Computed values

Al4GeO8 in C2/m, (71-1) surface, ending in Al4GeO8 over Al4GeO8, from the bulk band edges
functional: DFT (r2SCAN)
E_vac − E_VBM: 8.52 eV

cubic In₄GeS₄ (111) surface in No. 205, a half layer of S termination above 3 S, from the bulk band edges
functional: DFT (r2SCAN)
E_vac − E_VBM: 6.69 eV

BeB12C2 in R-3m, (10-14) surface, ending in half a plane of Be over 3 B, from the bulk band edges
functional: DFT (r2SCAN)
E_vac − E_VBM: 5.29 eV

orthorhombic La₄As₂O₃S₆ (110) surface in No. 45, S termination above As and S, from the bulk band edges
functional: hybrid DFT (HSE06)
E_vac − E_VBM: 5.94 eV

trigonal Rb₃Sb₂Br₉ (101̄1) surface in No. 164, a half layer of Br termination above RbBr, from the bulk band edges
functional: hybrid DFT (HSE06)
E_vac − E_VBM: 5.78 eV

tetragonal MgHgSi₂As₄ (101) surface in No. 82, a half layer of Hg termination above As, from the bulk band edges
functional: hybrid DFT (HSE06)
E_vac − E_VBM: 5.23 eV

monoclinic Na₂ZnB₆O₁₁ (100) surface in No. 15, a half layer of ZnO termination above O, from the bulk band edges
functional: DFT (r2SCAN)
E_vac − E_VBM: 7.18 eV

Cs2TcF6 in P-3m1, (0001) surface, ending in Cs over 3 F, from the bulk band edges
functional: hybrid DFT (HSE06)
E_vac − E_VBM: 6.57 eV